DFT results

LAK on r2SCAN geometries gives an H atom (neighbours Ga at 1.70 Å (which has 4 O), Zn at 1.87 Å (4 O); nearest O at 2.30 and 2.39 Å) at interstitial H (charge -1; as H on metal; nearest metals Ga at 1.7 Å, Zn at 1.9 Å, Ga at 2.4 Å, Ga at 2.6 Å and Ga at 3.2 Å) in amorphous InGaZnO4 cooled from the melt at 3 K/ps (remark: such values missed their lab check, which had only other elements; a learned potential made the glass; usually not the lowest form at this charge) a ²H quadrupole coupling C_Q (eQV_zz/h) of 0.042 MHz and an EFG tensor asymmetry of 0.68.